DFT results

CS2 [P63/mmc, hexagonal], under 1.5 GPa | MS-PBEl (remark: doubtful: it includes the strain energy of another functional's geometry) | enthalpy relative to the Pnma phase: 1520 meV/atom
PdSi [Pm-3m, cubic], under 3 GPa | hybrid DFT (HSE06) (remark: doubtful: it includes the strain energy of another functional's geometry) | enthalpy relative to the Pnma phase: 289.6 meV/atom
HCl [Fm-3m, cubic], under 1.5 GPa | PET-OMAD-S (machine-learned potential) (remark: doubtful: it includes the strain energy of another functional's geometry) | enthalpy relative to the Pnma phase: 1037 meV/atom